DFT results

Q: What does DFT-PBEsol give for SnZrGeSiO8 (Pm)?
A: The total (electronic + ionic) dielectric constant is 20.